Computed values

monoclinic CoGa4Pd7 (space group Pm), double counting: fixed, bands: pbesol, kelvin: 600 by PBEsol+DMFT at 600 K with a fixed double counting, paramagnetic => paramagnet's gap by DMFT 0.0 eV, mass enhancement by DMFT 2.89, electronic heat capacity coefficient γ by DMFT, per formula unit 35.4 mJ/(mol K²), paramagnet's largest lasting local moment along one axis by DMFT 1.40 μB, largest instantaneous local moment along one axis by DMFT 1.78 μB
CoPd5Si2 (space group Pmc21), double counting: fixed, bands: r2scan, kelvin: 600 by r2SCAN+DMFT at 600 K with a fixed double counting, paramagnetic => paramagnet's gap by DMFT 0.0 eV, largest instantaneous local moment along one axis by DMFT 1.56 μB
FeRhGa2 (space group I4/mmm), double counting: fixed, bands: r2scan, kelvin: 600 by r2SCAN+DMFT at 600 K with a fixed double counting, paramagnetic => paramagnet's gap by DMFT 0.0 eV, paramagnet's largest lasting local moment along one axis by DMFT 1.31 μB
hexagonal Fe3GaTi2 (space group P6_3/mmc), double counting: fixed, kelvin: 600 by PBEsol+DMFT at 600 K with a fixed double counting, paramagnetic => paramagnet's gap by DMFT 0.0 eV, mass enhancement by DMFT 2.50, electronic heat capacity coefficient γ by DMFT, per formula unit 108.8 mJ/(mol K²), paramagnet's largest lasting local moment along one axis by DMFT 1.00 μB, largest instantaneous local moment along one axis by DMFT 2.02 μB
polydymite (Ni3S4), double counting: fixed, kelvin: 600 by PBEsol+DMFT at 600 K with a fixed double counting, paramagnetic => paramagnet's gap by DMFT 0.0 eV, mass enhancement by DMFT 1.30, electronic heat capacity coefficient γ by DMFT, per formula unit 14.5 mJ/(mol K²), paramagnet's largest lasting local moment along one axis by DMFT 0.10 μB, largest instantaneous local moment along one axis by DMFT 1.13 μB
tetragonal As4Ba2MoV3 (space group P4/nmm), double counting: fixed, bands: pbesol, kelvin: 600 by PBEsol+DMFT at 600 K with a fixed double counting, paramagnetic => paramagnet's gap by DMFT 0.0 eV, mass enhancement by DMFT 1.68, electronic heat capacity coefficient γ by DMFT, per formula unit 32.5 mJ/(mol K²), paramagnet's largest lasting local moment along one axis by DMFT 0.75 μB, largest instantaneous local moment along one axis by DMFT 2.04 μB
Li2Ti2Te3 (space group P63/mmc), double counting: fixed, bands: r2scan, kelvin: 600 by r2SCAN+DMFT at 600 K with a fixed double counting, paramagnetic => paramagnet's gap by DMFT 0.0 eV, paramagnet's largest lasting local moment along one axis by DMFT 1.67 μB, largest instantaneous local moment along one axis by DMFT 2.03 μB
monoclinic MgS12V6 (space group P2_1/m), double counting: fixed, bands: r2scan, kelvin: 600 by r2SCAN+DMFT at 600 K with a fixed double counting, paramagnetic => paramagnet's gap by DMFT 0.0 eV, paramagnet's largest lasting local moment along one axis by DMFT 0.91 μB, largest instantaneous local moment along one axis by DMFT 1.96 μB
hexagonal Mn2Ta (space group P6_3/mmc), double counting: fixed, bands: pbesol, kelvin: 600 by PBEsol+DMFT at 600 K with a fixed double counting, paramagnetic => paramagnet's gap by DMFT 0.0 eV, mass enhancement by DMFT 1.90, electronic heat capacity coefficient γ by DMFT, per formula unit 29.8 mJ/(mol K²), paramagnet's largest lasting local moment along one axis by DMFT 1.10 μB, largest instantaneous local moment along one axis by DMFT 2.32 μB
Fe2Co (space group I4/mmm), double counting: fixed, kelvin: 600 by r2SCAN+DMFT at 600 K with a fixed double counting, paramagnetic => paramagnet's gap by DMFT 0.0 eV, paramagnet's largest lasting local moment along one axis by DMFT 2.06 μB, largest instantaneous local moment along one axis by DMFT 2.48 μB
tetragonal MnNTi (space group P4/nmm), double counting: fixed, bands: r2scan, kelvin: 600 by r2SCAN+DMFT at 600 K with a fixed double counting, paramagnetic => paramagnet's gap by DMFT 0.0 eV, paramagnet's largest lasting local moment along one axis by DMFT 3.06 μB, largest instantaneous local moment along one axis by DMFT 3.39 μB
cubic Ni2SiV3 (space group Fd-3m), double counting: fixed, bands: pbesol, kelvin: 600 by PBEsol+DMFT at 600 K with a fixed double counting, paramagnetic => paramagnet's gap by DMFT 0.0 eV, mass enhancement by DMFT 1.69, electronic heat capacity coefficient γ by DMFT, per formula unit 45.1 mJ/(mol K²), paramagnet's largest lasting local moment along one axis by DMFT 0.76 μB, largest instantaneous local moment along one axis by DMFT 2.06 μB
hexagonal Co3Cu2Pr (space group P6/mmm), double counting: fixed, kelvin: 600 by PBEsol+DMFT at 600 K with a fixed double counting, paramagnetic (remark: 4f levels left out; 4f moments left out) => paramagnet's gap by DMFT 0.0 eV, mass enhancement by DMFT 2.70, electronic heat capacity coefficient γ by DMFT, per formula unit 110.5 mJ/(mol K²), paramagnet's largest lasting local moment along one axis by DMFT 0.90 μB, largest instantaneous local moment along one axis by DMFT 1.61 μB
tetragonal AlH2Mn8Ti7 (space group P4/mmm), double counting: fixed, bands: r2scan, kelvin: 600 by r2SCAN+DMFT at 600 K with a fixed double counting, paramagnetic => paramagnet's gap by DMFT 0.0 eV, paramagnet's largest lasting local moment along one axis by DMFT 1.19 μB, largest instantaneous local moment along one axis by DMFT 2.23 μB
hexagonal CoRu3 (space group P-6m2), double counting: fixed, bands: pbesol, kelvin: 600 by PBEsol+DMFT at 600 K with a fixed double counting, paramagnetic => paramagnet's gap by DMFT 0.0 eV, mass enhancement by DMFT 1.85, electronic heat capacity coefficient γ by DMFT, per formula unit 24.3 mJ/(mol K²), paramagnet's largest lasting local moment along one axis by DMFT 0.94 μB, largest instantaneous local moment along one axis by DMFT 1.71 μB
rhombohedral C6Nb (space group R-3m), double counting: fixed, bands: pbesol, kelvin: 600 by PBEsol+DMFT at 600 K with a fixed double counting, paramagnetic => paramagnet's gap by DMFT 0.0 eV, mass enhancement by DMFT 2.30, electronic heat capacity coefficient γ by DMFT, per formula unit 18.5 mJ/(mol K²), paramagnet's largest lasting local moment along one axis by DMFT 0.70 μB, largest instantaneous local moment along one axis by DMFT 1.76 μB
trigonal Co2CuPd3Zn6 (space group P-3m1), double counting: fixed, bands: pbesol, kelvin: 600 by PBEsol+DMFT at 600 K with a fixed double counting, paramagnetic => paramagnet's gap by DMFT 0.0 eV, mass enhancement by DMFT 1.40, electronic heat capacity coefficient γ by DMFT, per formula unit 24.9 mJ/(mol K²), paramagnet's largest lasting local moment along one axis by DMFT 0.37 μB, largest instantaneous local moment along one axis by DMFT 1.33 μB
tetragonal BaCuFeO5Y (space group P4mm), double counting: fixed, kelvin: 600 by PBEsol+DMFT at 600 K with a fixed double counting, paramagnetic => paramagnet's gap by DMFT 0.0 eV, paramagnet's largest lasting local moment along one axis by DMFT 3.98 μB, largest instantaneous local moment along one axis by DMFT 4.05 μB
Ti4Mn3Fe (space group Im-3m), double counting: fixed, bands: r2scan, kelvin: 600 by r2SCAN+DMFT at 600 K with a fixed double counting, paramagnetic => paramagnet's gap by DMFT 0.0 eV, mass enhancement by DMFT 1.35, electronic heat capacity coefficient γ by DMFT, per formula unit 19.8 mJ/(mol K²), paramagnet's largest lasting local moment along one axis by DMFT 0.42 μB, largest instantaneous local moment along one axis by DMFT 1.89 μB
orthorhombic Ga3La4Ni (space group Pmm2) by PBEsol+DMFT at 600 K with a fixed double counting, paramagnetic => paramagnet's gap by DMFT 0.0 eV, mass enhancement by DMFT 1.03, electronic heat capacity coefficient γ by DMFT, per formula unit 22.5 mJ/(mol K²), largest instantaneous local moment along one axis by DMFT 1.01 μB, paramagnet's largest lasting local moment along one axis by DMFT 0.06 μB
tetragonal Co4Ge6La (space group I-42m) by PBEsol+DMFT at 600 K with a fixed double counting, paramagnetic => paramagnet's gap by DMFT 0.0 eV, mass enhancement by DMFT 1.23, electronic heat capacity coefficient γ by DMFT, per formula unit 14.4 mJ/(mol K²), largest instantaneous local moment along one axis by DMFT 1.37 μB, paramagnet's largest lasting local moment along one axis by DMFT 0.09 μB
hexagonal Fe3LiNi3P3Si (space group P-6m2), double counting: fixed, kelvin: 600 by PBEsol+DMFT at 600 K with a fixed double counting, paramagnetic => paramagnet's gap by DMFT 0.0 eV, mass enhancement by DMFT 2.00, electronic heat capacity coefficient γ by DMFT, per formula unit 72.8 mJ/(mol K²), paramagnet's largest lasting local moment along one axis by DMFT 0.80 μB, largest instantaneous local moment along one axis by DMFT 1.88 μB
Zr3Ti3Cr6Ge5Si (space group P-62m), double counting: fixed, bands: pbesol, kelvin: 600 by PBEsol+DMFT at 600 K with a fixed double counting, paramagnetic => paramagnet's gap by DMFT 0.0 eV, mass enhancement by DMFT 2.96, electronic heat capacity coefficient γ by DMFT, per formula unit 260.4 mJ/(mol K²), lasting local moment by DMFT 1.78 μB, instantaneous local moment by DMFT 2.66 μB
cubic CoFeTi4 (space group F-43m), double counting: fixed, bands: r2scan, kelvin: 600 by r2SCAN+DMFT at 600 K with a fixed double counting, paramagnetic => paramagnet's gap by DMFT 0.0 eV, mass enhancement by DMFT 1.20, electronic heat capacity coefficient γ by DMFT, per formula unit 23.1 mJ/(mol K²), paramagnet's largest lasting local moment along one axis by DMFT 0.23 μB, largest instantaneous local moment along one axis by DMFT 1.80 μB